| Formula | Symmetry | Case | Functional | DOS within ~0.4 eV of EF [states/eV per atom] |
|---|---|---|---|---|
| tetragonal intermetallic NbW2Mo5 | I4/mmm, #139 | neutral Mo vacancy defect (next to 8 Mo), 32-atom cell | r2SCAN+SOC | 0.567 |